Calculated properties

formula	symmetry	method	result
FrCmS2	R-3m	r²SCAN+rVV10	volume 31 Å³/atom
K$_2$Y$_2$NpSe$_6$	C2/m, #12	r²SCAN+rVV10	magnetic moment 0.0 μB/atom
Sc$_4$Ru$_3$Ir	I4/mmm, #139	r2SCAN	states at the Fermi level 0.57 per eV per atom
AgCoF$_3$	C2/m, #12	HSE06	computed band gap 2.8 eV